Calculated properties

With harmonic transition-state theory on RPBE//rev-vdW-DF2, we obtain for decomposition of adsorbed Mo(PF2)(PF3) to adsorbed Mo(PF2) and adsorbed PF3 on the Mo(110) surface (remark: no saddle was found on the path) a lg(k_fwd/s⁻¹) at 200 °C of 9.2, a lg(k_fwd/s⁻¹) at 300 °C of 10.1, a lg(k_fwd/s⁻¹) at 400 °C of 10.7 and a log10 of the reverse rate constant in s⁻¹ at 300 °C, per site at unit coverages of 12.1.
Calculations on the surface reaction CH2C(O)CHC(CH)O* + O* ⟶ CH2C(O)CHC(C)O* + OH* on the Ru(10-11) slab with harmonic transition-state theory on RPBE//rev-vdW-DF2 yield a log10 of the forward rate constant in site⁻¹ s⁻¹ at 200 °C and unit coverages of -0.6, a log10 of the forward rate constant in site⁻¹ s⁻¹ at 300 °C and unit coverages of 1.8, a log10 of the forward rate constant in site⁻¹ s⁻¹ at 400 °C and unit coverages of 3.5 and a log10 of the reverse rate constant in s⁻¹ at 300 °C, per site at unit coverages of 3.5.
Calculations on the elementary step SiHCl3* + * → SiCl3* + H* on Rh(211) with harmonic transition-state theory on RPBE//rev-vdW-DF2 (remark: it probably has a faster way to split; further bonds break past the saddle; the reactant is unbound in this method, so this means little) yield a lg(k_fwd/s⁻¹) at 200 °C of 10.5, a lg(k_fwd/s⁻¹) at 300 °C of 10.9 and a lg(k_fwd/s⁻¹) at 400 °C of 11.2.
Calculations on decomposition of adsorbed CCHCHCC(C)O to adsorbed CCHCHC and adsorbed CCO on the Ir(111) surface with harmonic transition-state theory on rev-vdW-DF2 (remark: this method missed its lab check on barriers) yield a lg(k_fwd/s⁻¹) at 200 °C of 7.1, a lg(k_fwd/s⁻¹) at 300 °C of 8.2, a lg(k_fwd/s⁻¹) at 400 °C of 8.9 and a log10 of the reverse rate constant in s⁻¹ at 300 °C, per site at unit coverages of 2.7.